{"formula": "InGaZnO4 in the amorphous state", "case": "O atom (of a hydroxyl; neighbours Zn at 2.02 Å (which has 5 O), Zn at 2.06 Å (5 O), In at 2.22 Å (6 O); H at 0.973 Å; 0.97 Å from the defect) at interstitial H (charge -1; as a hydroxyl; nearest metals Zn at 2.4 Å, Zn at 2.5 Å, Ga at 2.5 Å, Ga at 2.5 Å and In at 2.8 Å)", "xc": "HSE06 ΔSCF on r2SCAN geometries", "remark": "a learned potential made the glass; metals trap two of the electrons, and in HSE06 such forms are almost never as stable as charge +1; without the cell's charged background, about 0.2 eV higher per unit of positive charge", "O 1s core-level shift (CLS) from the mean O binding energy in the pristine film [eV]": 1.01}